Within r2SCAN with HSE06's shift, silicon-arsenic-selenium glass (31 at.% Si, 12 at.% As and 57 at.% Se) (remark: a learned potential made the glass; this method failed a lab check: Tauc gap, between like materials) is found to have a theoretical Tauc optical gap of 2.20 eV.

Within DFT-r2SCAN, amorphous Hf72Ti28 oxide (remark: a learned potential made the glass) is found to have a static relative permittivity of 21.2.

Within r2SCAN+rVV10, germanium-tellurium-sulfur glass (5 at.% Ge, 78 at.% Te and 17 at.% S) (remark: a learned potential made the glass) is found to have a density ρ of 5.260 g cm⁻³, an E of 18.7 GPa, a mean coordination number of 2.32, an average distance between bonded atoms of 2.698 Å and an E_form of 0.0756 eV/atom.

amorphous Ge21Sn15Te53Se11 was studied in r2SCAN with HSE06's shift (remark: a learned potential made the glass; this method failed a lab check: Tauc gap, between like materials), where its theoretical Tauc optical gap equals 0.404 eV.

glassy iron-cobalt-scandium-boron (60 at.% Fe, 14 at.% Co, 14 at.% Sc and 12 at.% B) was studied in DFT-r2SCAN (remark: a learned potential made the glass), where its density ρ equals 6.619 g cm⁻³, its mean coordination number equals 12.2, its average distance between bonded atoms equals 2.601 Å and its E_form equals -0.0115 eV/atom.

Hf-La-Al-O glass (cation ratio Hf:La:Al = 58:25:17) was studied in r2SCAN with HSE06's shift (remark: a learned potential made the glass), where its theoretical Tauc optical gap equals 5.59 eV and its n(633 nm) equals 2.000.

Within r2SCAN with HSE06's shift, Hf-Y-Al-O glass (cation ratio Hf:Y:Al = 63:23:14) (remark: a learned potential made the glass) is found to have a theoretical Tauc optical gap of 5.55 eV and a n(633 nm) of 2.028.

Within a learned potential, germanium-silicon-antimony-selenium-sulfur glass (26 at.% Ge, 7 at.% Si, 5 at.% Sb, 12.4 at.% Se and 49.6 at.% S) is found to have a density ρ of 3.097 g cm⁻³, a number density of 35.44 atoms/nm³ and a mean coordination number of 2.70.